DFT results

According to r²SCAN ΔSCF on r²SCAN+rVV10 geometries, a surface Sn atom (bonded to 5 O, and to O of the adsorbate; 1.9 Å below the adsorbate-free surface's top heavy atom) beside the adsorbed product of the step OH* + AcOH → OAc* + H2O on hydroxylated rutile SnO2(110), with 4.7 terminal OH and 4.7 bridging OH per nm² (coverage 0.78 per nm²) (remark: its lab check passed, but had no case like this; its calibration, in a metal, may not carry over; the product may have lower forms) has a core-level Sn 3d5/2 binding energy (from the vacuum level of the adsorbate-free surface, calibrated to one measured line) of 492.35 eV.